Computed values

* Cd1 O2 Zn1 (Pmc2$_1$), under biaxial strain of +2.25% in the (010) plane: PBE+D3(BJ) volume 14 Å³ per atom
* La2 S2 Te1 (I4/mmm): PET-OMat-S (machine-learned potential) volume 31 Å³ per atom
* Al3 Co1 Ti2 (P4mm), P = 2.5 GPa: DFT-PBEsol volume 14 Å³ per atom
* Ag1 Mg1 Zn2 (Fm$\bar{3}$m): MACE-MPA-0 (machine-learned potential) volume 17 Å³ per atom